We ran scalar-relativistic ωB97M-V on an isolated pair of neutral He and S atoms (lowest electronic state found, relative to the separate atoms) (remark: not checked against measurements) and found that its interaction energy (1.2 Å apart) is 2.862 eV, its interaction energy (1.3 Å apart) is 2.114 eV, its interaction energy (1.4 Å apart) is 1.713 eV, its interaction energy (1.5 Å apart) is 1.501 eV, its interaction energy (1.6 Å apart) is 1.394 eV and its interaction energy (1.8 Å apart) is 1.082 eV. We ran rev-vdW-DF2 on the reaction Mo((CH3)3CN)2(N(CH3)2)2* → Mo(CH3C(CH2)(CH3)N)((CH3)3CN)(N(CH3)2)2* + H* on Mo(321) and found that its C-H distance in the transition state (breaking bond) is 1.52 Å, its magnitude of the transition state's imaginary frequency (rigid slab) is 1066 cm-1, its net Bader charge on the adsorbate in the transition state is -1.91 e and its zero-point correction to the forward barrier is -0.15 eV. When an O atom (bonded to 2 Ga and 1 Zn; 2.78 Å from the defect) at interstitial H (charge +1; as a hydroxyl; nearest metals Ga at 2.4 Å, Zn at 2.5 Å, Ga at 3.2 Å, In at 3.3 Å and In at 3.6 Å) in amorphous In-Ga-Zn-O (In:Ga:Zn = 1:1:2) is calculated with LAK on r2SCAN geometries (remark: such values missed their lab check; a learned potential made the glass), the quadrupole coupling C_Q of ¹⁷O is -4.25 MHz. We ran r2SCAN+rVV10 on atomic H adsorbed on GaN(10-10), with one F on each top Ga and one H on each top N (coverage 1.01 per nm²) (remark: not checked against measurements; a self-trapped state could be lower; the gap nearly closes, so it's sensitive to the cell and method) and found that its adsorption energy (negative if bound) is -0.52 eV and its adsorption energy (against half a free H2 molecule) is 1.82 eV. When the gas-phase dipolar dissociation e⁻ + ScI → Sc⁺ + I⁻ + e⁻ is calculated with CCSD(T)//ωB97X-D3(BJ) (remark: not checked against measurements; a ground state's spin is unsure), the thermochemical threshold energy at 0 K is 6.47 eV. When an O atom (bonded to 1 In, 1 Ga and 1 Zn; 3.75 Å from the defect) at interstitial H (charge +1; as a hydroxyl; nearest metals Ga at 2.5 Å, Zn at 2.5 Å, Zn at 2.5 Å, Zn at 2.6 Å and Ga at 3.0 Å) in amorphous InGaZnO4 is calculated with r2SCAN (remark: such values missed their lab check; a learned potential made the glass), the quadrupole coupling C_Q of ¹⁷O is -2.67 MHz and the field-gradient asymmetry η is 0.78. We ran optB88-vdW//rev-vdW-DF2 on the reaction CH2CC* → CHCC* + H* on Ni/Si-terminated NiSi(111) (remark: the same calculation in rev-vdW-DF2 missed its lab check) and found that its activation barrier from the adsorbed reactant is 0.89 eV. We ran r2SCAN+SOC + Boltzmann transport with a constant relaxation time on HfRuSb (F-43m) (r2SCAN structure) (remark: the same calculation in r2SCAN missed its lab check on Hall coefficients for a constant mean free path) and found that its ordinary weak-field Hall coefficient at 295 K (negative if electron-like) is 2.44 ×10⁻¹⁰ m³/C. We ran rev-vdW-DF2 on solid W(C11H19N2)2(NtBu)2 (C11H19N2 has SMILES CC(C)(C)c1cc(C(C)(C)C)[n-]n1) (molecular solid, P21/c, 4 f.u. per primitive cell) and found that its density is 1.346 g/cm³ and its lattice constant along the unique axis is 10.902 Å. When the reaction WF6 → WF5* + F* at a full inhibitor layer of (dimethylamino)trimethylsilane (bound by SiMe3(NMe2) + H* → SiC3H9* + C2H7N; 2.8 per nm²), less one molecule per cell, on a-SiO2 (4.1 OH/nm²) (lateral cell area: 1.45 nm²) is calculated with optB88-vdW//r2SCAN+rVV10 (remark: not checked against measurements; one patch of a glass that a learned potential made; the slab has a lower form), the reaction energy (from the separated reactants to the adsorbed products) is -0.67 eV. We ran r2SCAN+rVV10 on anatase TiO2 co-doped with 2 In and 1 W on Ti sites per 8 formula units (relaxed to zero stress, lowest-energy configuration sampled, SG P1, axes as in ideal anatase, a ≤ b) (remark: not checked against measurements; from finite fields, so perhaps 2-3% low) and found that its optical permittivity along a is 5.26, its optical permittivity along b is 5.15 and its optical permittivity along c is 5.01. We ran r2SCAN+rVV10 on a (100)-cut slab of B1-MgO (Fm-3m) with 8 cationic layers and vacuum on both sides (2×2 cell, with 1 × (O replaced by 2 F) on each face per 35 Å² cell) (remark: not checked against measurements) and found that its surface energy (mean of both faces, relative to the crystal and free HF and H2O at 0 K) is 0.66 J/m², its energy relative to the bulk rock salt (Fm-3m) phase and free HF and H2O at 0 K is 90.4 meV per cation, its energy change from the bare film (per O replaced by 2 F, taking up HF and giving off H2O, negative if favorable) is -1.363 eV, its magnitude of the difference between its faces' vacuum levels is 0.00 eV and its change in ionisation energy from the bare film (from the bulk band edge, mean of both faces) is 1.57 eV.